Within r2SCAN, the (11-21) surface of YbMg2Bi2 in P-3m1 is found to have an adsorption energy of CO calculated with the r²SCAN functional of -0.87 eV, an adsorption energy of H2O calculated with the r²SCAN functional of -1.02 eV and a r2SCAN adsorption energy difference (CO minus H2O) of 0.16 eV. TaW8 in I4/mmm was studied in r2SCAN+rVV10, where its bulk modulus B0 equals 312 GPa.